* O vacancy with added F near the amorphous SiO2/amorphous InGaZnO4 interface (model 2), a-SiO2 side of interface 1, d = 0.4 Å: hybrid DFT (HSE06) (remark: one site in one model; shallow levels aren't counted; includes a wider rearrangement of the stack) stable charge q between the valence and conduction band edges of a-InGaZnO4 1 e
* O vacancy with added F near the amorphous Al2O3/amorphous InGaZnO4 interface, a-InGaZnO4 side of interface 2, d = 2.5 Å: HISS (remark: one site in one model; shallow levels aren't counted) stable charge q between the valence and conduction band edges of a-InGaZnO4 1 e